DFT (r2SCAN) run on La2RhGa (P21/m, no. 11) finished: reflectance at a wavelength of 450 nm = 49 %, reflectance at a wavelength of 550 nm = 48 %, reflectance at a wavelength of 633 nm = 53 %, reflectance at a wavelength of 650 nm = 54 %
DFT (r2SCAN) run on CaNi2RhB (P4/mmm) finished: reflectance at a wavelength of 450 nm = 52 %, reflectance at a wavelength of 550 nm = 58 %, reflectance at a wavelength of 633 nm = 66 %, reflectance at a wavelength of 650 nm = 67 %
DFT (r2SCAN) run on SrNbO3 (I4/mcm, no. 140) finished: reflectance at a wavelength of 450 nm = 4 %, reflectance at a wavelength of 550 nm = 14 %, reflectance at a wavelength of 633 nm = 74 %, reflectance at a wavelength of 650 nm = 77 %
DFT (r2SCAN) run on UMoC2 (Pnma, no. 62) finished: reflectance at a wavelength of 450 nm = 47 %, reflectance at a wavelength of 550 nm = 47 %, reflectance at a wavelength of 633 nm = 50 %, reflectance at a wavelength of 650 nm = 51 %